a bilayer of WSiGeN4 (N-Ge-N-W-N-Si-N from the bottom) on WSi2N4 sliding from AbBcBbA BcCaCcB to AbBcBbA CaAbAaC stacking (sites lettered from the bottom, anions in capitals, strained to a common lattice) was studied in HSE06-D3(BJ) on r2SCAN+rVV10 geometries (remark: not checked against measurements), where its change in the electrostatic potential discontinuity, top-side minus bottom-side vacuum equals -223.0 mV and its switchable 2D polarisation (half the magnitude of the change in vertical dipole per unit area) equals 0.987 pC/m.
a bilayer of PtSSe (Se-Pt-S from the bottom) on GaS sliding from AbbA BaC to AbbA CbA stacking (sites lettered from the bottom, anions in capitals, strained to a common lattice) was studied in HSE06-D3(BJ) on r2SCAN+rVV10 geometries (remark: not checked against measurements), where its change in the electrostatic potential discontinuity, top-side minus bottom-side vacuum equals -54.2 mV and its switchable 2D polarisation (half the magnitude of the change in vertical dipole per unit area) equals 0.240 pC/m.